Compound & Space group & System & Theory & Remark & Result \\
\hline
Mg3S2Se & No. 9 & - & r²SCAN & - & lattice parameter a 7.048 Å; b-axis lattice constant 12.21 Å; cell parameter along the c axis 7.043 Å \\
(010) Sn2Al2La3 surface & No. 71 & t_film = 4.6 Å & GGA-PBEsol & - & surface energy σ 1.15 J m-2 \\
GaBAs2 & No. 156 & - & HSE & - & cell volume per atom 18.0 Å³/atom \\
(11-20) SnLiRbCl6 surface & No. 149 & t_film = 13.0 Å & HSE & - & conduction band minimum below the vacuum level 4.53 eV \\
Al4CuAg2 & No. 44 & - & r2SCAN+D3(BJ) & - & cell volume per atom 15.2 Å³/atom \\
UPt3 & P63/mmc & (10-10) surface, 9.8 Å film & HISS & doubtful: it includes the strain energy of another functional's geometry & surface energy σ 1.15 J m-2 \\
Y2SSeH2 & No. 164 & neutral yttrium-site vacancy (V_Y), supercell of 24 atoms & HLE16 & - & total spin magnetic moment of the cell 3.001 μB; maximum local spin moment 0.271 μB \\
NiCu3Al2 & P3m1 & - & GGA-PBEsol & - & density of states within about 0.4 eV of the Fermi energy 0.528 states/eV per atom \\